compound; space group; case; theory; remark; ε_s; measured
wolframite indium tantalate; P2/c; uniaxially strained by +1% along [010], zero transverse strain; GGA-PBEsol; -; 18.4; -
rhombohedral CaLa2HfO6; R3; -; GGA-PBEsol; -; 20.7; -
hexagonal MgMoN2; P6_3/mmc; -; GGA-PBEsol; -; 15.5; -
NaBrCl2; P63/mmc; -; GGA-PBEsol; -; 7.8; -
trigonal KAsS2; P-3m1; -; GGA-PBEsol; -; 164.7; -
orthorhombic Ag2CdSiS4; Pmn2_1; +2.4% (010) biaxial strain, out-of-plane dimension fixed; r²SCAN; -; 9.5; -
enargite-type copper thiophosphate; -; biaxially strained by -1.6% in the (001) plane; GGA-PBEsol; doubtful; 11.3; -
triclinic ZnIn3AsTe4; P1; -; r2SCAN+D4; doubtful; 12.3; -
triclinic Ca2Ta2O7 (calcium pyrotantalate); P-1; -; r²SCAN; -; 9.2; Ca2Ta2O7 (monoclinic weberite polytype): static permittivity 22.6 (ceramic, microwave frequency, corrected for porosity)
rhombohedral ordered Mg0.25Cd0.5Zn0.25S; R3m; -; GGA-PBEsol; -; 8.9; -
tetragonal yttrium niobate; -; biaxially strained by +1.6% in the (001) plane; GGA-PBEsol; -; 20.4; -
ilmenite cadmium metastannate; -; -; r2SCAN+D3(BJ); -; 11.3; -
HfZr2SiO8; I-42m; at 10 GPa; r²SCAN; -; 19.1; -
rhombohedral AlRhF6; R-3; +3% uniaxial strain parallel to [1-100]; GGA-PBEsol; -; 5.3; -
monoclinic Rb2CdThSe4; P2/m; -; GGA-PBEsol; -; 16.5; -
rhombohedral potassium niobate; -; biaxially strained by -2% in the (11-20) plane; GGA-PBEsol; doubtful; 110.0; unstrained KNbO3 (perovskite, Amm2): static permittivity 700 (298 K)